DFT results

Crystal & Space group & Theory & Highest mode slope [cm-1/GPa] & Highest mode Gruneisen parameter & Least Gruneisen parameter of modes from 50 cm-1 & Bulk modulus [GPa] & experiment \\
\hline
LaNi2As2 & P4/nmm & r2SCAN & 4.0 & 1.98 & 0.9 & 124 & - \\
zinc(II) oxide & - & r2SCAN & 4.8 & 1.31 & -1.6 & 150 & bulk modulus 139.4 GPa (zincite, polycrystal, 298 K, adiabatic, 99% dense, ultrasonic interferometry) \\
TeO3 & R-3c & r2SCAN & 4.0 & 0.50 & 0.19 & 104 & - \\
Co2TiGa & Fm-3m & r2SCAN & 2.5 & 1.54 & 1.54 & 175 & - \\
sarcopside-type nickel(II) phosphate & - & r²SCAN+U & 3.1 & 0.30 & 0.15 & 109 & - \\
lithium trisilicate & Pbcm & r2SCAN & 6.3 & 0.37 & -4.5 & 74 & - \\
SrCaZnN2 & I4mm & r2SCAN & 6.2 & 0.68 & 0.58 & 77 & - \\
Ba2Ir3O8 & C2/m & r2SCAN & 4.0 & 0.69 & -0.3 & 111 & - \\
ordered CdGeAs0.5P1.5 & C2 & r2SCAN & 8.1 & 1.52 & -1.4 & 70 & - \\
CuCo2F6 & P4_2/mnm & r²SCAN+U & 7.0 & 1.59 & -13.4 & 120 & - \\
Sr2P2S6 & P2_1/c & r2SCAN & 4.5 & 0.24 & 0.05 & 32 & - \\
Ca2ZnN2 & I4/mmm & r2SCAN & 5.2 & 0.66 & -0.31 & 87 & - \\